Simulation summary

scission of surface-bound HCl into adsorbed Cl and H on the Si-terminated (011) plane of IrSi (Miller indices referred to axes with b < a < c) by optB88-vdW//rev-vdW-DF2 (remark: not checked against measurements) -> reaction energy with each species adsorbed separately -1.33 eV
MoSi2 (I4/mmm), Pt on Mo's site by RPBE on r²SCAN geometries (remark: not checked against measurements; may not be converged with the cell's size) -> solution energy of Pt relative to bulk Pt and bulk Mo 1.94 eV